According to r²SCAN, tetragonal AuInNb6 [P4/mmm] has a ρ of 9.94 g/cm3, an energy relative to competing phases of 54 meV per atom, a cohesive energy (E_coh) of 5.61 eV atom⁻¹ and a density of states at the Fermi level of 0.81 per eV per atom.

According to r2SCAN with HSE06 band edges, CoSi/AlGaAs2(001) (remark: this method failed a lab check: a barrier's change between two contacts on one III–V crystal; this method failed a lab check: a barrier's change between two nitrides or other such compounds on Si or Ge) has a ΦBn of 0.881 eV and a ΦBp of 0.858 eV.

At the r2SCAN+rVV10 level, I4/mcm Ta2Si(101) on Fm-3m Mg2Ge(111) shows a shortest nearest-neighbor distance across the interface of 2.61 Å and an interfacial dipole energy of 1.04 eV.

At the r²SCAN level, MnTi3N4 [I4/mmm] shows a compression modulus of 260 GPa.

At the r²SCAN level, an a-TiO1.22N0.52/4H-SiC stack (remark: a learned potential made the glass) shows a dielectric layer mass density of 3.71 g/cm3 and an electronic contribution to the insulator's dielectric constant of 6.46.

At the r2SCAN+rVV10 level, trigonal MgCl2(0001) grown on cubic CdTe(110) shows a work per unit area to separate the interface into two free surfaces of 0.136 J/m^2, a shortest nearest-neighbor distance across the interface of 3.76 Å and an interfacial dipole energy of -0.0710 eV.

At the r2SCAN with hybrid band edges level, an a-ZrO1.22N0.52/4H-SiC stack (remark: a learned potential made the glass; this method failed a lab check: barrier for electrons) shows a conduction band offset (CBO, ZrO1.22N0.52 relative to 4H-SiC) of -0.390 eV.

At the r2SCAN+rVV10 level, the 1L WSe2/Tl(0001) interface shows an unrelaxed separation energy per unit area of 0.428 J/m^2, an equilibrium interlayer distance deq of 3.27 Å, a contact work function of 3.56 eV and a vacuum level with the sheet relative to that without it of 0.339 eV.